DD-PBE0 on HSE06 geometries predicts that the point defect Ir_Ti in rutile TiO2 (charge 0, spin 1/2, about C2h symmetry, nucleus: Ti with 6 O at 1.92 to 1.99 Å, 3.59 Å from the atom with the most spin, mean of 4 alike) (remark: not checked against measurements) has a ⁴⁷Ti quadrupolar coupling constant of -17.4 MHz.